Computed values

Calculations on (100) cleavage through a layer of substitutional Sn on Cu sites in Cu in Fm3̄m (1 Sn per 4 primitive in-plane unit cells (planar density 3.92 × 10¹⁴ cm⁻²), electrically neutral cell, fracture plane between layers initially 1.79 Å apart) with r²SCAN yield a rigid decohesion energy at an opening of 2.2 Å of 2.543 J/m^2 and an unrelaxed cleavage energy at full separation of 2.807 J/m^2.
Calculations on an O atom (bonded to 2 Ga and 1 Zn; 3.18 Å from the defect) at an O vacancy holding two H (charge 0; as two H on metals; the missing O was bonded to 1 In and 3 Zn; nearest metals Zn at 1.9 Å, Zn at 2.1 Å, Zn at 2.3 Å, In at 2.6 Å and Zn at 3.1 Å) in amorphous In-Ga-Zn oxide (In:Ga:Zn = 1:1:4) with HSE06 on r2SCAN geometries (remark: such values missed their lab check; a learned potential made the glass) yield a ¹⁷O NMR quadrupolar coupling parameter C_Q of 6.02 MHz.
With r2SCAN+rVV10 on rescaled rev-vdW-DF2 geometries, we obtain for one Sb atom replacing one Si atom 1.5 Å under the Si-terminated (011) face of IrSi (b < a < c setting) (remark: the same calculation in rev-vdW-DF2 missed its lab check on pure metals; metastable, as the impurity lies lower away from the site; reference state: a whole plane shifted sideways, so it may depend on the slab's size) an energy of segregation from the corresponding site 4.5 Å deep to this site (negative if favorable) of 0.16 eV.
Calculations on Sc-substituted polar orthorhombic ZrO₂ with Sc on 6.25% of cation sites and 1.56% of the O sites vacant to compensate it ((111) film, ε_xx = ε_yy = -2%, single SQS cell (Zr₃₀Sc₂O₆₃)) with PBEsol (remark: not checked against measurements) yield an orientationally averaged static dielectric constant, clamped cell of 24.9, a κ along the surface normal of the film (static, fixed strain) of 25.6, a mean high-frequency relative permittivity of 5.46, a clamped static relative permittivity along a (long axis) of 21.2, a low-frequency dielectric constant along [010], clamped cell of 26.0 and a static relative permittivity ε_r along the polar c-axis at constant strain of 27.6.